With HSE, we obtain for orthorhombic TaCo<sub>3</sub> (Fmmm) a density of states N(E) averaged over approximately E<sub>F</sub> ± 0.4 eV of 0.366 states/eV per atom, a spin polarisation in the vicinity of the Fermi level of -18.12 % and a maximum local spin moment of 1.771 μB.